DFT results

CsKS [R-3m] by r2SCAN meta-GGA => ε(0) 6
strontium aluminum tantalate [R-3, rhombohedral] by r2SCAN meta-GGA => ε(0) 23; vs experiment: Sr(Al0.5Ta0.5)O3 (alloy, perovskite, Fm-3m): static permittivity = 12 (ceramic, microwave frequency)
LuAuO2 [P6_3/mmc, hexagonal] by r2SCAN+D3(BJ) => ε(0) 11
Ba4N2FI [R-3m, rhombohedral], in the Ba4N2FBr lattice by r2SCAN meta-GGA (remark: doubtful) => ε(0) 48